Computed values

| Formula | Symmetry | Theory | Smallest separation between any lutetium atom and another atom [Å] |
|---|---|---|---|
| LuPO4 | P2_1/c | PBEsol | 2.270 |